First-principles data

Compound & Space group & Case & Method & Remark & Result \\
\hline
4H-SiC & No. 186 & complex of antisite C on the Si sublattice and H in an interstitial position, 4H polytype, charge 0, Cs symmetry, local vibrational mode: the 5th highest of 5, mostly of atoms other than the defect's H and C, in a phonon gap & DFT (r2SCAN) & its lab check passed, but had no case like this & isotope shift of the harmonic wavenumber (D in place of the defect's H) -12.0 cm-1; harmonic H/D wavenumber ratio (D in place of the defect's H) 1.018; isotope shift of the harmonic wavenumber (¹³C in place of ¹²C at the defect's C) -0.7 cm-1; isotope shift of the harmonic wavenumber (¹³C in place of ¹²C at a C 1.10 Å from the defect's H) -12.3 cm-1 \\
free pair of neutral silver atoms & - & lowest electronic state found, head-on collision, by centre-of-mass energy & scalar-relativistic MP2 & not checked against measurements & distance of closest approach (at 1 eV) 1.964 Å; distance of closest approach (at 3 eV) 1.871 Å; distance of closest approach (at 10 eV) 1.694 Å; distance of closest approach (at 30 eV) 1.478 Å; distance of closest approach (at 100 eV) 1.206 Å \\
amorphous In-Ga-Zn oxide (In:Ga:Zn = 1:3:6) & - & O atom (of a hydroxyl; neighbours Ga at 1.89 Å (which has 4 O), Zn at 2.00 Å (4 O); H at 0.969 Å; 0.97 Å from the defect) at interstitial H (charge +1; as a hydroxyl; nearest metals Ga at 2.4 Å, Zn at 2.4 Å, Ga at 2.6 Å, In at 2.9 Å and Ga at 3.1 Å), 1 eV broadening, energy scale calibrated to ZnO's measured peak & r²SCAN with a full core hole & such values missed their lab check; a learned potential made the glass & onset of the O K-edge absorption (where the cross-section reaches 0.25 Mb) 533.91 eV; centroid of the O K-edge absorption (over 528 to 548 eV) 539.41 eV; peak energy of the O K-edge absorption (1st of 2 peaks) 536.4 eV; peak energy of the O K-edge absorption (2nd of 2 peaks) 539.4 eV \\
GaAs & - & Si atom occupying an As lattice site, charge -1, no free-carrier scattering, 1e20 defects/cm³ & HSE06 (partly with r²SCAN force constants) + T-matrix and Boltzmann transport & the same calculation in r2SCAN missed its lab check on dopants that give free carriers & lattice thermal conductivity at 300 K (with only the defect's mass change) 41.2 W/(m K) \\
bare C54-phase TiSi$_{2}$(001) & - & reaction Ru(tmm)(CO)3 → Ru(tmm)(CO)2* + CO* (Ru(tmm)(CO)3 = tricarbonyl(trimethylenemethane)ruthenium) at a full inhibitor layer of acetylacetone (enol) (bound by Hacac → C5H7O2* + H*; 2.6 per nm²), 1.57 nm² cell, gas at 10 Pa & transition-state theory on rev-vdW-DF2//r²SCAN+rVV10 & not checked against measurements; a higher saddle may lie on the way; from a constrained structure, not a true saddle; other bonds change too; the inhibitors move aside, over an unknown barrier; the product can fall back, so it assumes a further step that takes 1 s; the slab has a lower form; with estimated vibrations & log10 of the net rate per site in s⁻¹, ignoring competing reactions (150 °C) -34.4; log10 of the net rate per site in s⁻¹, ignoring competing reactions (250 °C) -30.8; log10 of the net rate per site in s⁻¹, ignoring competing reactions (350 °C) -28.3 \\
beta-Si3N4 & P63/m & Ca on Si's site, charge -2, no free-carrier scattering, 1e20 defects/cm³, averaged over directions & r²SCAN + T-matrix and Boltzmann transport & this method missed its lab check on dopants that give free carriers; this method makes the pure crystal's conductivity far too high & lattice thermal conductivity at 300 K (with only the defect's mass change) 188 W/(m K) \\
amorphous Al2O3 with 7.2 F per nm² & - & reaction Al* + 3 F* + 3 CH4(g) → Al vacancy + Al(CH3)3(g) + 3 HF(g) at a top Al atom (originally bonded to 2 O and 2 F), 1.11 nm² cell & ωB97M-V//r²SCAN+rVV10 & r2SCAN+rVV10 missed its lab check on which materials etch; one patch of a glass that a learned potential made; the surface is metastable, as it has a lower form & overall reaction energy per atom removed 8.94 eV \\
perovskite SrTiO$_{3}$:Ca (4 Ca_Sr per 8 f.u.) & - & one quasi-random cell, (111) film at 0% biaxial strain, space group P1 & DFT (LDA) & not checked against measurements; the perovskite cell's tilts and polarity may come from its cation order & strain energy relative to the stress-free cell 1.5 meV per formula unit \\
clean TiN (100) facet & - & reaction MoCl5 → MoCl4* + Cl* at a full inhibitor layer of butylphosphonic acid (bound by BuPO3H2 → PC4H10O3* + ½ H2; 5.6 per nm²), 1.78 nm² cell & optB88-vdW//r²SCAN+rVV10 & not checked against measurements; a surface atom is drawn up, over an unknown barrier; from a constrained structure, not a true saddle; the adsorbed precursor is ionized, so this holds only at about one per cell & activation barrier (from the adsorbed state) 6.07 eV \\
amorphous HfO2 with 6.7 OH per nm² & - & reaction C3H9OSi* + H2O → C3H10OSi + OH* at a full inhibitor layer of methoxytrimethylsilane (bound by SiMe3(OMe) + H* → SiC3H9* + CH4O; 2.5 per nm²), 1.19 nm² cell, gas at 10 Pa & transition-state theory on rev-vdW-DF2//r²SCAN+rVV10 & r2SCAN+rVV10 missed its lab check on layers' densities and losses; one patch of a glass that a learned potential made & Arrhenius activation energy of the reaction from the adsorbed state (250 °C) 0.88 eV; log10 of the rate constant of the reaction from the adsorbed state in s⁻¹ (250 °C) 3.9; log10 of the reverse rate constant in s⁻¹ (250 °C) 9.0; Arrhenius activation energy of desorption of the gaseous product (250 °C) 0.51 eV; log10 of the rate constant of desorption of the gaseous product in s⁻¹ (250 °C) 12.2; log10 of the reaction probability per collision (250 °C) -5.4 \\
the gas-phase dissociation Ta(SiH3)Cl4⁻ → Ta(SiH3)Cl3 + Cl⁻ & - & - & ωB97M-V//ωB97X-D3(BJ) & not checked against measurements & dissociation energy at 0 K 2.71 eV \\
a-InGaZnO (In:Ga:Zn = 5:1:6) & - & O atom (bonded to 2 In and 2 Zn; 2.85 Å from the defect) at interstitial H (charge -1; as H on metal; nearest metals In at 2.1 Å, In at 2.2 Å, In at 2.2 Å, In at 2.9 Å and Zn at 2.9 Å) & DFT (r2SCAN) & such values missed their lab check; a learned potential made the glass; usually not the lowest form at this charge & quadrupole coupling C_Q of ¹⁷O 1.57 MHz; field-gradient asymmetry η 0.52 \\
N_O defect in a-In-Ga-O (In/Ga = 1/2) & - & at an O site originally bonded to Ga at 1.82 Å, In at 2.10 Å, In at 2.21 Å & DFT (r2SCAN) & a learned potential made the glass; not checked against measurements, and a related check on crystals missed; a single hole may be bound too weakly; one site in one model & effective correlation energy U 0.91 eV \\
IrAl & No. 221 & freestanding NW (wire axis ∥ [100], D = 0.59 nm), 6 atoms per repeat, as Al3Ir3, 300 K, current along the wire & RPBE on rescaled r²SCAN geometries & not checked against measurements; functionals differ widely on its moments; its moments gain little, and may vanish with more k-points & ballistic conductance 4.10 G₀; ballistic conductance per cross-sectional area 1.15 ×10¹⁵ S/m²; ratio to the bulk's ballistic conductance per area 3.34; ratio to the bulk's conductivity (at the same constant relaxation time) 2.23; share of the ballistic conductance in the majority spin channel 50 % \\
Si & - & complex of substitutional C and substitutional Zn, charge 0, spin 1, about C3v symmetry, nucleus: Si with 4 Si at 2.36 to 2.37 Å, 3.85 Å from the atom with the most spin, mean of 3 alike & r²SCAN on HSE06 geometries & the isotropic part lacks core polarization & isotropic ²⁹Si hyperfine coupling a -5.42 MHz; axial ²⁹Si hyperfine coupling b (A∥ = a + 2b) -1.64 MHz \\
Rh & No. 225 & vacancy-assisted Ni migration, on Rh's site, paired with a vacancy of Rh & DFT (r2SCAN) & - & Bader charge of Ni (in the lowest state) 0.26 e; magnetic moment of Ni (in the lowest state) 0.83 μB; relaxation volume (in the lowest state) -7.3 Å³; shortest Ni-Rh distance (in the lowest state) 2.66 Å \\
wurtzite-structure GaN with 20.8% of its cation sites occupied by Sc & - & stress-free, one quasi-random Ga38Sc10N48 cell & hybrid DFT (HSE06) & not checked against measurements & electromechanical coupling kt² 5.0 % \\
gas-phase reaction MoHI3 → MoI2 + HI & - & - & ωB97M(2)//ωB97M-V & not checked against measurements; the products need a change of spin & activation enthalpy at 298 K (one step) 249.3 kJ/mol \\
InGaZnO$_{4}$ in a low-density amorphous state at 5.24 g/cm³ & - & O atom (bonded to 1 In and 2 Zn; 3.63 Å from the defect) at an O vacancy (charge 0; the missing O was bonded to 2 Ga and 1 Zn; nearest metals Ga at 1.7 Å, Ga at 1.8 Å, Zn at 1.9 Å, Zn at 2.9 Å and Zn at 3.6 Å) & DFT (r2SCAN) & such values missed their lab check; a learned potential made the glass & quadrupole coupling C_Q of ¹⁷O 4.00 MHz; field-gradient asymmetry η 0.67 \\
Al(C$_{2}$H$_{5}$)$_{2}$(2,4-pentanedionate) on CoAl(110) with Al/Co termination & - & acac: acetylacetonate & detailed balance with unit sticking on rev-vdW-DF2 & this method missed its lab check on binding energies; the program warned about an electronic state & log10 of the desorption rate constant in s⁻¹ (200 °C) 0.5; log10 of the desorption rate constant in s⁻¹ (300 °C) 4.1; log10 of the desorption rate constant in s⁻¹ (400 °C) 6.6 \\
bond scission of adsorbed SiF$_{3}$N(CH$_{3}$)$_{2}$ that gives N(CH$_{3}$)$_{2}$* and SiF$_{3}$* on Si-terminated WSi$_{2}$(112) with the tetragonal crystal structure & - & - & rev-vdW-DF2 & this method missed its lab check & activation barrier from the adsorbed reactant 0.62 eV; energy of the transition state relative to the gas-phase reactant -0.22 eV \\
pseudomorphic Mo on clean Ti-terminated TiN(111) & - & 1 monolayer & r²SCAN+rVV10 & the slab's magnetism may be an artefact & work function 4.73 eV; shortest distance from the first layer to substrate Ti 2.65 Å; Bader charge per atom of the first layer -0.54 e; magnitude of the top layer's Hirshfeld spin moment per atom 0.00 μB; top layer's d-band centre relative to the Fermi level 0.19 eV \\
one S atom on free-standing pristine monolayer h-BN & - & at the transition state for passing through & r²SCAN+rVV10 & bonds of the sheet break open & harmonic wavenumber of the guest with the sheet held still (highest mode) 510 cm-1; harmonic wavenumber of the guest with the sheet held still (2nd highest mode) 323 cm-1 \\
a single Ru adatom at a B step (with a triangular microfacet), with Ag in every third site of its edge, of Ru(0001) & - & - & RPBE & the same calculation in r2SCAN+rVV10 missed its lab check on barriers; the adatom is metastable, as it's lower once it enters or rearranges the surface; functionals disagree on its spin; the added element's arrangement is assumed & hopping barrier on the upper terrace 0.783 eV; hopping barrier along the step's foot 0.892 eV; barrier for descending the step by a hop, from its upper edge 0.861 eV; Ehrlich-Schwoebel barrier by a hop (descent saddle less terrace saddle) 0.262 eV; barrier for descending the step by exchange, from its upper edge 0.606 eV; Ehrlich-Schwoebel barrier by exchange (descent saddle less terrace saddle) 0.008 eV \\